First-principles data

We ran r2SCAN meta-GGA on cleavage through a sheet of Si on Al sites in the (111) plane of Al (Fm-3m) (3.63 Si per nm² or 1 per 4 primitive cells of the plane, neutral cell, cut between atomic planes 2.30 Å apart, with Si in the crystal before cleaving) (remark: estimated from the stress that remains) and found that its out-of-plane expansion at the sheet is -0.04 Å.
We ran r2SCAN meta-GGA on (100) cleavage with Y replacing Cu atoms at the fracture plane in Cu (copper) (Fm-3m, no. 225) (3.92 Y per nm² or 1 per 4 primitive cells of the plane, neutral cell, cut between atomic planes 1.79 Å apart, with Y in the crystal before cleaving) (remark: estimated from the stress that remains) and found that its out-of-plane expansion at the sheet is 0.50 Å.